Q: What does r²SCAN+rVV10 give for a neutral Br vacancy (Vac_Br) (next to 3 V) in a sheet of V₂CdBr₆ (27-atom cell, chemical potentials of the pure elements) (remark: not the ground state)?
A: The defect formation energy is 4.1 eV.

Task: estimate the BEEF-vdW result for a neutral As vacancy (site 3 of 3) in Ga2NAs [Pm] (24-atom cell).
Answer: density of states N(E) averaged over approximately E_F ± 0.4 eV 0.147 states/eV per atom

Task: estimate the HISS result for BaPb₂F₅I(100) surface [#129] (film thickness 12.0 Å).
Answer: ionization potential 7.3 eV

Q: What does PBEsol give for the neutral O self-interstitial (Oᵢ) in Cs₄O₅At [#79] (30-atom cell, chemical potentials of the pure elements)?
A: The defect formation energy is 1.7 eV.

Q: What does SevenNet-0 (machine-learned potential) give for NiCu2Sn4 [C2/m]?
A: The formation energy per atom is -0.1 eV/atom.

Task: estimate the PBEsol result for Fe₅PtPd₄ [#123] (remark: without LO-TO splitting).
Answer: top zone-centre optical mode 262 cm^-1

Q: What does PBEsol+DMFT give for a Ca atom occupying a Sr lattice site (CaSr) in SrRuIr₂Ga₄ [#166] (1-in-4 replacement)?
A: The largest long-lived d-shell local moment in the paramagnetic state is 0.074 μB and the largest instantaneous d-shell moment m_inst is 1.427 μB.

Task: estimate the rev-vdW-DF2 result for an Ir atom occupying a Pb lattice site (IrPb) in lead diselenide [#140] (1-in-8 replacement).
Answer: substitutional energy 2.3 eV

Task: estimate the AM05 result for Hf₃ZrSe₄H₈ [#160] (remark: doubtful: the gap is so narrow that the bands may be inverted).
Answer: harmonic average of the effective mass of holes over crystal directions 0.051 m_0

Q: What does HISS give for RhTeBr [#156]?
A: The CBM effective mass is 0.79 m_0.

Task: estimate the optB86b-vdW result for Pt₂SnBi(112̄0) surface [#187] (film thickness 10.6 Å).
Answer: workfunction 4.6 eV

Q: What does HSE12 give for MgNi₄P₂(101̄1) surface [#166] (film thickness 9.7 Å) (remark: doubtful: it includes the strain energy of another functional's geometry)?
A: The surface energy γ is 1.4 J/m2.

Q: What does PBEsol give for a Hg atom occupying an Au lattice site (HgAu) in YRhAuAg [#47] (1-in-8 replacement)?
A: The substitutional energy is 0.9 eV.

Q: What does r2SCAN give for Pb₅STeSe₃ [#44] (remark: doubtful)?
A: The CBM effective mass is 0.18 m_0.

Task: estimate the r2SCAN result for a neutral In vacancy (VIn) (site 1 of 2) in InGaAlSb₃ [#6] (48-atom cell, chemical potentials of the pure elements) (remark: doubtful).
Answer: defect formation energy 2.2 eV

Task: estimate the WC result for Pt on a lattice site (PtAg) in face-centered cubic silver (12.5% Pt doping).
Answer: density of states N(E) averaged over approximately E_F ± 0.4 eV 0.261 states/eV per atom

Q: What does PBEsol give for Al₅Si(101̄0) surface [#189] (film thickness 12.7 Å) (remark: doubtful)?
A: The density of states N(E) averaged over approximately E_F ± 0.2 eV is 0.425 states/eV per atom.

Q: What does HSE06 give for Nb₄Au(001) surface [#12] (film thickness 16.2 Å)?
A: The workfunction is 3.6 eV.

Task: estimate the r²SCAN+D3(BJ) result for an As atom occupying a Ge lattice site (AsGe) in La₂GeBr₂ [#164] (1-in-7 replacement).
Answer: calculated width of the largest electronic gap close to E_F 0.616 eV and calculated energy gap between occupied and unoccupied states 0.000 eV

Q: What does r2SCAN give for Cr₄Fe₅ [#139]?
A: The length of lattice vector a is 8.480 angstrom, the unit-cell edge length c is 2.867 angstrom, the density ρ is 7.848 g/cc, the ⟨d_NN⟩ is 2.434 angstrom and the shortest interatomic distance is 2.404 angstrom.

Task: estimate the PBEsol result for Mg₂Au₃Bi(110) surface [#123] (film thickness 9.4 Å).
Answer: surface energy γ 0.7 J/m2

Task: estimate the HSE06 result for Cd substituting for Mg (next to 12 Mg) in Mg7Au [Fm-3m] (1 in 56) (remark: doubtful).
Answer: density of states N(E) averaged over approximately E_F ± 0.4 eV 0.442 states/eV per atom

Q: What does optB86b-vdW give for a neutral Hf antisite on the Mg site (HfMg) in MgHfPd₂ [#194] (32-atom cell, chemical potentials of the pure elements) (remark: doubtful: it includes the strain energy of another functional's geometry)?
A: The defect formation energy is 0.4 eV.

Task: estimate the r²SCAN+D3(BJ) result for a neutral Ge vacancy in half-Heusler NbIrGe [F-43m] (48-atom cell).
Answer: total spin magnetic moment of the cell 2 μB and largest local spin magnetic moment μ_spin 0.138 μB

Q: What does r²SCAN+D3(BJ)-ATM give for CaCuSn(100) surface [#129] (film thickness 11.1 Å)?
A: The surface energy γ is 1.0 J/m2.

Q: What does PET-MAD-S 1.6 (machine-learned potential) give for a S atom occupying a P lattice site (SP) (next to 4 Nb, 4 P and 1 Ta) in TaNbSi₂P₂ [#99] (1-in-16 replacement)?
A: The substitutional energy is -0.2 eV.

Q: What does r²SCAN+rVV10 give for Nb substituting for Cu in spinel GeCu2O4 [I41/amd] (1 in 8) (remark: doubtful)?
A: The total spin magnetic moment of the cell is 0.396 μB and the largest local spin magnetic moment μ_spin is 0.666 μB.

Q: What does r2SCAN give for the (100) surface of RbAgO2 [Cmcm] (4.6 Å film)?
A: The calculated smallest valence-to-conduction band gap at the same k-point is 1.741 eV.

Q: What does HSE06 give for Hf₃Zn₃N [#227]?
A: The density of states N(E) averaged over approximately E_F ± 0.4 eV is 0.470 states/eV per atom.

Task: estimate the r²SCAN+rVV10 result for a S atom occupying a Se lattice site (SSe) in Nb₃MnSe₆ [#182] (1-in-24 replacement).
Answer: density of states N(E) averaged over approximately E_F ± 0.4 eV 0.378 states/eV per atom, spin polarisation of the electronic states near the Fermi level 40.20 %, total spin magnetic moment of the cell 17.38 μB and largest local spin magnetic moment μ_spin 4.327 μB

Q: What does AM05 give for a neutral Ba vacancy (VBa) (site 1 of 2) in barium peroxide [#64] (supercell of 24 atoms)?
A: The total spin magnetic moment of the cell is 2 μB and the largest local spin magnetic moment μ_spin is 0.280 μB.

Q: What does r2SCAN give for a P atom occupying a Te lattice site (PTe) (site 3 of 7) in Cd₇ZnSeTe₇ [#8] (1-in-21 replacement)?
A: The calculated width of the largest electronic gap close to E_F is 0.688 eV and the calculated energy gap between occupied and unoccupied states is 0.000 eV.